DFT results

Q: What does r2SCAN give for GeSiS3 (space group P2_1/c)?
A: The ion-clamped dielectric constant is 5.28, the wavenumber of the lowest optical phonon at the Γ point is 48 cm-1 and the maximum zone-center phonon frequency with LO-TO splitting is 625 cm-1.

Q: What does r2SCAN, for the best-conducting or the mean polarisation give for Cu6CaGe2 (space group P4/mmm) (remark: above a zero of ε1 at 3.20 eV that is too damped to count)?
A: The lowest plasmon energy ħω_p (highest-conductivity or averaged polarization) is 14.64 eV.

Q: What does r2SCAN give for Zn2Cd2TeSe3 (space group C2)?
A: The BTE-calculated LTC along the a axis at 300 K using r2SCAN is 5.03 W/(m·K), the lattice thermal conductivity along the b axis at 300 K (BTE, r2SCAN) is 5.08 W/(m·K), the lattice thermal conductivity along [001] at 300 K obtained by solving the BTE with r2SCAN force constants is 5.10 W/(m·K), the κ-weighted median phonon MFP (r2SCAN, BTE, 300 K) is 122.4 nm, the direction-averaged phonon thermal conductivity of the isotopically pure crystal at 300 K from the Boltzmann transport equation with r2SCAN is 5.18 W/(m·K) and the Γ_4ph/Γ_total of heat-carrying phonons at 300 K (r2SCAN, BTE) is 16.1 %.

Task: estimate the r2SCAN result for MnTm6Pb2S14 (space group P3).
Answer: κ-weighted median phonon MFP (r2SCAN, BTE, 300 K) 14.1 nm and Γ_4ph/Γ_total of heat-carrying phonons at 300 K (r2SCAN, BTE) 13.3 %

Q: What does HSE06 give for InGd3O6 (space group R-3)?
A: The computed Eg (direct) is 5.20 eV.

Q: What does Boltzmann equation in r2SCAN+U give for NiBaTeO6 (space group P312)?
A: The wave-like tunneling fraction of the lattice thermal conductivity at 300 K from the Boltzmann transport equation with r2SCAN+U is 1.13 %, the ratio of the largest to the smallest principal lattice thermal conductivity at 300 K in r2SCAN with a Hubbard U correction is 2.07, the smallest principal value of the r2SCAN+U lattice thermal conductivity tensor at 300 K is 5.27 W/(m·K), the mean phonon Γ/ω (r2SCAN+U, 300 K) is 0.8 % and the κl,avg (300 K, phonon BTE, r2SCAN+U) is 9.02 W/(m·K).

Q: What does HSE06 fit to orders give for double perovskite In2MnNiO6 (transition: Curie)?
A: The mean-field estimate of the Curie point from Jij fitted to HSE06 spin-configuration energies is 110 K, the paramagnetic Curie temperature θp by energy-mapping analysis with HSE06 is 103 K, the width of the magnon spectrum from mapping HSE06 energies of magnetic orders onto a spin model is 52 meV and the spin-wave stiffness constant from a fit to HSE06 energies of magnetic configurations is 43 meV Å².

Q: What does HSE06 give for Cu2BeGeSe4 (space group I-4)?
A: The mean atomic volume is 20.4 Å³ per atom.